We ran sX-LDA on Pu₂O₂ICl (space group P4mm) and found that its maximum site-projected spin moment is 5.020 μB.

When the (010) surface plane of SnGeSeTe (space group R3m) (film 4.2 angstroms in thickness) is calculated with DFT-LDA (remark: doubtful: it includes the strain energy of another functional's geometry), the surface energy is 0.35 J/m2.

When the (10-10) surface of ScAgGe (space group P-62m) (19.7 Å film) is calculated with GGA-PBEsol, the work function Φ is 3.89 eV.

When Rh substituting for Al in Ti2AlN (space group P63/mmc) (12.5% Rh) is calculated with r2SCAN+SOC, the electronic density of states near the Fermi level (within about 0.4 eV) is 0.432 states/eV per atom.

We ran r2SCAN+SOC on ScHf2Al3 (space group Imma) (remark: doubtful: it includes the strain energy of another functional's geometry) and found that its heat of formation is -0.41 eV atom⁻¹.

When the (101̄0) surface plane of SnFe₅ (space group P3̄m1) (film 3.5 angstroms in thickness) is calculated with HISS, the electronic density of states near the Fermi level (within about 0.2 eV) is 0.233 states/eV per atom and the maximum site-projected spin moment is 3.320 μB.

We ran HSE06 hybrid DFT on a film, in (110) orientation, of Zr₂ScMg (thickness t ≈ 9 Å) and found that its electronic density of states near the Fermi level (within about 0.2 eV) is 1.058 states/eV per atom.

When the (100) surface plane of Nb₂TaC₃ (space group P4/nmm) (film 6.3 angstroms in thickness) is calculated with optB88-vdW, the work function Φ is 4.35 eV.

When silver replacing vanadium (Ag_V) in VMg₂O₄ (space group Fd3̄m) (sublattice concentration 1/4) is calculated with GGA-PBEsol, the substitution energy E_sub is 5.82 eV.

When Sn₈Au₂NiCo (space group I4/mmm) is calculated with GGA-PBEsol, the electronic density of states near the Fermi level (within about 0.4 eV) is 0.477 states/eV per atom and the highest phonon frequency at q = 0 for the cell used in the calculation is 170.0 cm^-1.

When the (001) surface plane of Bi₄ScMg₂Ba₂ (space group C2/m) (film 7.2 angstroms in thickness) is calculated with r2SCAN meta-GGA, the work function Φ is 2.89 eV.

When ScNbSi (space group P4/nmm) is calculated with r2SCAN meta-GGA, the unit-cell parameter a is 3.898 Å, the lattice parameter c is 7.343 Å, the D_calc is 4.940 g/cc, the mean nearest-neighbour distance is 2.764 Å and the average nearest-neighbor distance around Sc (CN = 5) is 2.841 Å.

We ran GGA-PBEsol on GaIn₉Mg₂ (space group P4/mmm) and found that its electronic density of states near the Fermi level (within about 0.4 eV) is 0.460 states/eV per atom.

We ran PET-OMat-S (machine-learned potential) on Ca4Cu3NiSi8 (space group C2/m) and found that its atomic volume is 18.3 Å³ per atom.

When the (001) surface of V2Ru (space group Cmcm) (10.5 Å film) is calculated with r2SCAN meta-GGA, the work function Φ is 4.73 eV.

When Mn substituting for B in wurtzite BP (space group P63mc) (1 in 36) is calculated with HLE17 (remark: doubtful: the moment doesn't fit the electron count, so bands are partly filled on this k-mesh), the calculated largest spacing between adjacent energy levels near the Fermi level is 0.731 eV and the calculated gap between the highest occupied and lowest unoccupied levels is 0.000 eV. Experimentally, undoped BP (F-43m) has a band gap of 2.0 eV (298 K).

We ran GGA-PBEsol on ZnCo₂Sc (space group Cmcm) and found that its electronic density of states near the Fermi level (within about 0.4 eV) is 1.096 states/eV per atom, its Hill shear modulus is 64.84 GPa, its modulus of elasticity (Hill average) is 170.1 GPa, its maximum site-projected spin moment is 0.000 μB, its Hill-averaged Poisson ratio is 0.312 and its longitudinal wave velocity of the polycrystalline aggregate is 5.643 km/s.

We ran MS1 on the (11-20) surface of Pb5Se2Te3 (space group R-3m) (8.9 Å film) (remark: doubtful: it includes the strain energy of another functional's geometry) and found that its surface energy is 0.24 J/m2.

When MoCoSi (space group Pnma) is calculated with TM (remark: doubtful: it includes the strain energy of another functional's geometry), the heat of formation is -0.58 eV atom⁻¹.

When zinc replacing nickel (Zn_Ni) in NiVBaAs₂ (space group I4̄m2) (sublattice concentration 1/5) is calculated with GGA-PBEsol, the electronic density of states near the Fermi level (within about 0.4 eV) is 0.600 states/eV per atom, the spin polarization P close to the Fermi level is 32.91 %, the total spin magnetic moment of the cell is 6.391 μB and the maximum site-projected spin moment is 1.226 μB.

We ran r2SCAN meta-GGA on a neutral iodine vacancy (V_I) in a sheet of CoTeI (supercell size: 36 atoms) and found that its thickness t measured between outermost atomic centres is 5.888 Å, its mean outward relaxation of the nearest neighbours around the defect is 0.127 Å and its largest displacement of a host atom is 0.130 Å.

We ran GGA-PBEsol on the (110) surface plane of Zn₂MgTe₃ (space group C222₁) (film 5.9 angstroms in thickness) and found that its surface energy is 0.33 J/m2.

We ran r2SCAN-L on the (10-10) surface of PdAg3 (space group P63/mmc) (9.8 Å film) and found that its work function Φ is 4.44 eV.

We ran r2SCAN meta-GGA on the (101) surface plane of Ga₄Mn₂Y (space group I4/mmm) (film 12.1 angstroms in thickness) and found that its electronic density of states near the Fermi level (within about 0.2 eV) is 0.501 states/eV per atom, its spin polarization P close to the Fermi level is -31.91 % and its maximum site-projected spin moment is 4.221 μB.